{"formula": "4H-SiC", "case": "complex formed by P substituting for Si and F substituting for C, in its lowest form at each charge", "xc": "HSE06", "remark": "it may have changed its form; not checked against measurements", "(+1/0) charge transition level above the VBM at -2% biaxial strain in the (001) plane [eV]": 1.970, "(+1/0) charge transition level above the VBM at +2% biaxial strain in the (001) plane [eV]": 2.175, "(+1/0) charge transition level above the VBM at -1% strain under uniaxial stress along [100], most favorable defect orientation [eV]": 2.171}
{"formula": "o-HfO2", "sg": "Pca21, No. 29", "case": "oxygen divacancy, in its lowest form at each charge", "xc": "HSE06", "remark": "the pair may not be bound; the supercell may bias an open shell's anisotropy; a doubtful electronic state; a charge isn't stable at this strain; not checked against measurements", "(+2/+1) charge transition level above the VBM at -2% biaxial strain in the (001) plane [eV]": 3.648}
{"formula": "β-Si3N4", "case": "interstitial N, in its lowest form at each charge", "xc": "HSE06", "remark": "the supercell may bias an open shell's anisotropy; it may have changed its form; not checked against measurements", "(0/-1) charge transition level above the VBM at -2% biaxial strain in the (001) plane [eV]": 1.422, "(0/-1) charge transition level above the VBM at +2% biaxial strain in the (001) plane [eV]": 2.268}
{"formula": "zinc-blende SiGe", "sg": "F-43m", "case": "interstitial Co, an ordered alloy, in its lowest form at each charge", "xc": "HSE06", "remark": "the spin is unsure; a charge isn't stable at this strain; not checked against measurements", "(+1/0) charge transition level above the VBM at -2% biaxial strain in the (001) plane [eV]": 0.877, "(+1/0) charge transition level above the VBM at +2% biaxial strain in the (001) plane [eV]": 0.805}